{"compound": "amorphous In-Ga-Zn-O (In:Ga:Zn = 1:3:6)", "system": "Zn atom (neighbours O at 1.88, 1.90, 1.92 and 2.21 Å; nearest metal Zn at 2.94 Å; 2.33 Å from the defect) at interstitial H (charge +1; as a hydroxyl; nearest metals Zn at 2.3 Å, Ga at 2.5 Å, Ga at 2.6 Å, Zn at 2.7 Å and Ga at 3.1 Å)", "method": "r2SCAN", "remark": "not checked against measurements; a learned potential made the glass; without the cell's charged background, about 0.2 eV higher per unit of positive charge; with the core hole its sign may differ", "initial-state Zn 1s core-level shift (CLS) from the mean Zn binding energy in the defect-free film [eV]": 0.23, "initial-state Zn 1s core-level binding energy shift relative to the same atom in the defect-free structure [eV]": 0.70}
{"compound": "non-crystalline Ga-Zn oxide of metal composition Ga:Zn = 1:2", "system": "Zn atom (bonded to 4 O; 2.89 Å from the defect) at interstitial H (charge +1; as a hydroxyl; nearest metals Zn at 2.5 Å, Ga at 2.5 Å, Zn at 2.6 Å, Zn at 2.9 Å and Zn at 3.1 Å)", "method": "r2SCAN", "remark": "not checked against measurements; a learned potential made the glass; without the cell's charged background, about 0.2 eV higher per unit of positive charge; with the core hole its sign may differ", "initial-state Zn 1s core-level shift (CLS) from the mean Zn binding energy in the defect-free film [eV]": -0.49, "initial-state Zn 1s core-level binding energy shift relative to the same atom in the defect-free structure [eV]": 0.03}
{"compound": "amorphous In-Zn oxide (In:Zn = 1:2)", "system": "Zn atom (bonded to 4 O; 3.54 Å from the defect) at an O vacancy holding two H (charge 0; as two H on metals; the missing O was bonded to 1 In and 3 Zn; nearest metals Zn at 1.9 Å, Zn at 2.0 Å, In at 2.1 Å, Zn at 2.7 Å and Zn at 2.9 Å)", "method": "r2SCAN", "remark": "not checked against measurements; a learned potential made the glass; with the core hole its sign may differ", "initial-state Zn 1s core-level shift (CLS) from the mean Zn binding energy in the defect-free film [eV]": 0.56, "initial-state Zn 1s core-level binding energy shift relative to the same atom in the defect-free structure [eV]": 0.01}